Calculations on the reaction CH3CH(CH3)NH* → CH3CH(CH3)N* + H* on Si-terminated CoSi2(111) with RPBE//rev-vdW-DF2 (remark: not checked against measurements) yield a reaction energy with each species adsorbed separately of 0.77 eV.
Calculations on one Ni adatom on free-standing monolayer h-BN with a tetravacancy (one N and its three neighbours removed) with O substituted at all 6 rim sites with rev-vdW-DF2 on r²SCAN+rVV10 geometries (remark: not checked against measurements) yield a permeation barrier across the sheet, referenced to the landing site of 0.31 eV.
Calculations on Al(N(CH3)2)3F adsorbed on Al-terminated RuAl(100) with rev-vdW-DF2 yield a shortest aluminum-aluminum bond from adsorbate to surface of 2.99 Å, a nearest surface Al distance from adsorbate N of 2.07 Å, a longest Al-N bond length in the adsorbate of 1.99 Å, a longest C-N bond length in the adsorbate of 1.49 Å and an adsorbate Al–F bond length of 1.70 Å.
With HSE06 + Boltzmann transport with a constant mean free path, we obtain for tetragonal Ni12P5 (r2SCAN-relaxed structure) (remark: the same calculation in r2SCAN missed its lab check) a low-field Hall coefficient R_0 for H ∥ a at T = 295 K of -0.119 ×10⁻¹⁰ m³/C, an ordinary weak-field Hall coefficient at 295 K with the field along the c axis (negative for electron-like carriers) of 0.840 ×10⁻¹⁰ m³/C and an ordinary R_H at 295 K (low-field limit, directional average, negative if electron-like) of 0.201 ×10⁻¹⁰ m³/C.
With ωB97M-V//ωB97X-D3(BJ), we obtain for an oxidative-addition intermediate for Pt(CH3)2(g) + Si2H6(g) → Pt(SiH3)2(CH3)2(g) (singlet state, after bond formation but before bond cleavage) (remark: not checked against measurements) a H_rel (298 K, separated reactants as zero) of -136.0 kJ/mol.
Calculations on interfacial H in the coincidence cell of Cu(111) on Ta-terminated trigonal Ta2N(0001) (one impurity atom per 0.72 nm², near-coincidence match of 13:9 surface cells, in-plane rotation 13.9°, misfit accommodated by straining Ta2N -1.2% and -1.2%) with RPBE (remark: the same calculation in r2SCAN missed its lab check; an idealized interface, with no sites tried inside the Ta2N; the conductor would break within itself first) yield a change in ideal work of separation per segregant atom, Rice-Wang thermodynamic model, segregant on the Ta2N fracture surface (negative if embrittling) of -0.98 eV.
With ωB97X-D3(BJ), we obtain for gaseous SnMeI3⁻ (doublet, anion of: triiodo(methyl)tin) a Sn–C interatomic distance of 2.153 Å, a r(Sn-I) (center to ligand) of 2.822 Å, a C–Sn–I angle of 96 °, a smallest iodine–tin–iodine angle of 118 ° and a largest ∠I–Sn–I of 120 °.
Calculations on an O atom (bonded to 4 Zn; 3.33 Å from the defect) at an O vacancy holding one H (charge -1; as H on metal; the missing O was bonded to 1 Ga and 2 Zn; nearest metals Zn at 1.6 Å, Zn at 1.9 Å, Ga at 2.0 Å, Zn at 2.9 Å and Ga at 3.3 Å) in amorphous In-Ga-Zn-O (In:Ga:Zn = 1:1:2) with LAK on r²SCAN geometries (remark: such values missed their lab check; a learned potential made the glass; it may ionize in a larger cell; metals trap two of the electrons, and in HSE06 such forms are almost never as stable as charge +1) yield a ¹⁷O quadrupole coupling C_Q (eQV_zz/h) of 1.07 MHz.
With transition-state theory on PBE0-D3(BJ), we obtain for the gas-phase reaction BiH2(OMe) → BiH + MeOH (remark: not checked against measurements; the products need a change of spin) a lg(k∞/s⁻¹) at T = 200 °C of -2.9, a lg(k∞/s⁻¹) at T = 300 °C of 0.0 and a lg(k∞/s⁻¹) at T = 400 °C of 2.0.
With PBE0-D3(BJ), we obtain for gaseous ReI2 a permanent electric dipole moment of 0.00 D, an energy of the highest occupied molecular orbital of -6.85 eV, a calculated E_gap (HOMO-LUMO) of 3.27 eV, a zero-point correction of 2.7 kJ/mol, a standard-state entropy at 298 K of 337 J/(mol K) and a harmonic vibrational frequency of the most intense IR band of 231 cm-1.
With transition-state theory on HSE06-D3(BJ)//r²SCAN+rVV10, we obtain for the reaction Ru(dmbd)(CO)3 → C9H9O3Ru* + H* (by C-H scission; Ru(dmbd)(CO)3 = tricarbonyl(2,3-dimethylbutadiene)ruthenium) on amorphous WO3 with an OH density of 4.1 nm⁻², as a model of native W oxide (1.46 nm² slab cell, gas phase at 10 Pa) (remark: r2SCAN+rVV10 missed its lab check on sticking probabilities; one patch of a glass that a learned potential made; with estimated vibrations) a lg(k/s⁻¹) for the reaction starting from the adsorbed state, 250 °C of -3.7.
Calculations on an isolated pair of neutral Ne and Hg atoms (lowest electronic state found) with scalar-relativistic r²SCAN yield a relative energy E_rel of the second-lowest vs. the lowest electronic configuration found at 0.25 Å of 0.40 eV, a relative energy E_rel of the second-lowest vs. the lowest electronic configuration found at 0.3 Å of 0.75 eV, a relative energy E_rel of the second-lowest vs. the lowest electronic configuration found at 0.35 Å of 0.96 eV, a relative energy E_rel of the second-lowest vs. the lowest electronic configuration found at 0.4 Å of 0.56 eV, a relative energy E_rel of the second-lowest vs. the lowest electronic configuration found at 0.5 Å of 0.91 eV and a relative energy E_rel of the second-lowest vs. the lowest electronic configuration found at 1 Å of 0.54 eV.
Calculations on gaseous IrF5 with PW6B95-D3(BJ)//ωB97X-D3(BJ) (remark: a ground state's spin is unsure; strong spin-orbit coupling is left out) yield an energy of the quintet relative to the triplet of 26.9 kJ/mol.
Calculations on an O vacancy (charge +1; the missing O was bonded to 4 Ga; nearest metals Ga at 1.9 Å, Ga at 2.3 Å, Ga at 2.3 Å, Ga at 2.4 Å and Ga at 3.2 Å) in a-In-Ga-O (cation ratio In:Ga = 1:2) with HSE06 on r²SCAN geometries (remark: not checked against measurements; a learned potential made the glass; this form is never the stable one in HSE06) yield an RMS field spread σ_B of the whole In, Ga and H EPR hyperfine pattern about its center of gravity of 82.6 mT, a standard deviation σ of the entire In, Ga and H hyperfine pattern in ESR after removing the nucleus with the largest contribution of 5.9 mT and a normalized participation ratio of the spin density (~180-atom cell) of 0.033.
With PBEsol ΔSCF on r²SCAN+rVV10 geometries, we obtain for a C atom (in C12H11Mo; bonded to 2 C, and to 3 Mo of the surface) of reacted Mo(C6H6)2 (split into C12H11Mo (on Mo) and H (on Mo)) on clean (110) surface of molybdenum (coverage = 0.89/nm2) (remark: not checked against measurements; other products may be lower) a core-level C 1s binding-energy shift (relative to C bonded to H, 2 C and Mo in gaseous Mo(C6H6)2, after adding the adsorbate-free surface's work function) of -1.55 eV.
With HSE06 on r²SCAN geometries, we obtain for an O atom (neighbours Zn at 1.98 Å (which has 4 O), Zn at 2.02 Å (4 O), Zn at 2.12 Å (4 O), In at 2.15 Å (5 O); 2.67 Å from the defect) at an O vacancy holding two H (charge +1; as two H on metals; the missing O was bonded to 1 In and 3 Zn; nearest metals Zn at 1.7 Å, In at 1.9 Å, Zn at 2.2 Å, Zn at 2.7 Å and In at 3.2 Å) in amorphous In-Zn oxide (In:Zn = 1:2) (remark: a learned potential made the glass; this form is never the stable one in HSE06) a s-projected atomic spin population (PAW sphere) of 0.002 electrons and a spin-up minus spin-down p occupancy of the atom's PAW sphere of 0.047 electrons.
Calculations on adsorbed W(CO)6 on the clean (001) surface of C54-TiSi2 (molecularly adsorbed at 0.64 per nm²) with r²SCAN+rVV10 (remark: the thin slab distorts; the surface is metastable, as it has a lower form; at best metastable, as a reacted form is lower in r2SCAN+rVV10) yield a total Bader charge summed over the adsorbate atoms, net of nuclear charge of -4.22 e and a work function change upon adsorption of 0.92 eV.
Calculations on the gas-phase dissociative electron attachment e⁻ + As(O)H → AsO⁻ + H with PBE0-D3(BJ)//ωB97X-D3(BJ) (remark: not checked against measurements) yield a thermochemical threshold at 0 K of 1.00 eV.
Calculations on bismuth-doped Hf0.5Zr0.5O2 in the polar Pca2_1 phase, Bi on 18.8% of cation sites with compensating V_O on 4.69% of O sites (fully relaxed, one Hf13Zr13Bi6O61 SQS, lowest unconstrained polarization switching pathway found for 32 f.u.) with PBEsol (remark: not checked against measurements) yield a barrier height for polarization switching of 42.3 meV per formula unit.
With r2SCAN, we obtain for the Si_Hf substitutional defect in an Pt(111)/amorphous HfO2/Pt(111) metal-insulator-metal stack (interface #1, 3.2 Å from the electrode's outermost atomic layer, in amorphous HfO2, CN = 6 (O), 9.9×10¹³/cm²) (remark: one site in one model; not checked against measurements) a formation energy at the electrode Fermi level, referenced to Si and hcp Hf of 2.61 eV.
Calculations on Nb on Si's site in 3C-SiC (space group F-43m) (charge +1) with r2SCAN yield a distance between Nb and its 4 nearest C neighbours of 2.02 Å and a harmonic niobium–carbon stretch constant for the 4 closest carbon atoms of 15.2 eV/Å².
With HISS, we obtain for nitrogen substituting for oxygen in amorphous indium gallium zinc oxide (In:Ga:Zn = 5:1:6) (originally fourfold-coordinated O site, 1.99 Å to Zn, 2.05 Å to In, 2.12 Å to Zn, 2.31 Å to In) (remark: a learned potential made the glass; not checked against measurements, and a related check on crystals missed; one site in one model) an incorporation energy of ½N2 into the O vacancy (initial charge 0, final charge -1, Fermi energy at the CBM, negative if exothermic) of 0.81 eV and an incorporation energy of ½N2 into the O vacancy (initial charge +2, final charge -1, Fermi energy at the CBM, negative if exothermic) of -0.36 eV.
Calculations on conversion of the ring species cyclo[C(CH3)CH2CH2CH2CH2]* to cyclo[C(CH3)CH2CH2CH2CH]* with release of H* onto Pt(111) with harmonic transition-state theory on optB88-vdW//rev-vdW-DF2 (remark: the same calculation in rev-vdW-DF2 missed its lab check on barriers) yield a log10 of the forward rate coefficient in s⁻¹ at 200 °C of 7.2, a log10 of the forward rate coefficient in s⁻¹ at 300 °C of 8.2, a log10 of the forward rate coefficient in s⁻¹ at 400 °C of 8.9 and a log₁₀(k_−1/s⁻¹), reverse step, per site with θ = 1 for each reacting adsorbate, T = 300 °C of 4.6.
Calculations on a Li–vacancy defect pair (Li_Zn–V_In) in monoclinic IGZO (InGaZnO4) (space group P2/m, no. 10) (ordered-cation model, ground-state structure for each q) with HSE06 (remark: the pair may not be bound; an unsure charge correction; not checked against measurements) yield a relaxation volume ΔV_rel of the -3 charge state, Fermi energy at the valence band edge of -0.8 Å3 and a charge-state -3 relaxation volume, Fermi level pinned to the conduction band edge of -11.9 Å3.